Simulation summary

According to r²SCAN, TiMoN (I-4m2) (remark: doubtful: it includes the strain energy of another functional's geometry) has an energy relative to the Imma ordering of 7.683 meV per atom. According to r2SCAN+D3(BJ)-ATM, MgSnO2 (P4/nmm) has an energy relative to the Imma ordering of -35.12 meV per atom. According to r²SCAN, Pb3CdTe4 (P4/mmm) has an energy relative to the Imma ordering of 6.065 meV per atom.